Calculations on R-3c AlF3(10-14) on Fm-3m Al(110) with r²SCAN+rVV10 (remark: an idealized interface; this method failed its lab check) yield an inverse interface capacitance with frozen ions of -0.2 m²/F and an added equivalent oxide thickness with frozen ions of -0.1 Å.